We ran r²SCAN on ZrW2MoS6Te2 (space group Imm2) (remark: doubtful: it includes the strain energy of another functional's geometry) and found that its energy of mixing from W3ZrS6Te2 and Mo3ZrS6Te2 in the Imm2 structure is 12.92 meV/atom.